First-principles data

trigonal Al2 Co1 (P-3m1) by DFT (r2SCAN) -> density of states within about 0.2 eV of the Fermi energy 0.451 states/eV per atom, mean carrier speed at the Fermi energy 5.284 10⁵ m/s, degree of spin polarisation around EF -26.69 %, maximum spin magnetic moment on a single atom 1.074 μ_B
Pt2PdCoSi4 (Pm) by WC -> density of states within about 0.2 eV of the Fermi energy 0.280 states/eV per atom
rhombohedral Au5 Zn1 (R32) by DFT (PBE) -> density of states within about 0.2 eV of the Fermi energy 0.285 states/eV per atom
monoclinic Hf1 N2 Nb1 (C2/m) by DFT (r2SCAN) -> density of states within about 0.2 eV of the Fermi energy 0.206 states/eV per atom
hexagonal Ag3 Cu2 In1 (P-6m2), +3% biaxial strain in (0001), no Poisson relaxation by PW91 (remark: doubtful) -> density of states within about 0.2 eV of the Fermi energy 0.272 states/eV per atom, E(ε) − E(0) 18.70 meV per atom
monoclinic Fe1 Ni3 (P2/m) by DFT (PBEsol) -> density of states within about 0.2 eV of the Fermi energy 1.106 states/eV per atom, degree of spin polarisation around EF -69.53 %, maximum spin magnetic moment on a single atom 2.608 μ_B; vs experiment: Fe1 Ni3 (Cu3Au type, Pm-3m): ordered moment 2.99 μB (for Fe, ordered state)
orthorhombic Li1 Si4 Sn2 (Amm2) by rev-vdW-DF2 (remark: doubtful) -> density of states within about 0.2 eV of the Fermi energy 0.429 states/eV per atom
trigonal Ga2 Ge2 Te5 (P-3m1) by rev-vdW-DF2 -> density of states within about 0.2 eV of the Fermi energy 0.396 states/eV per atom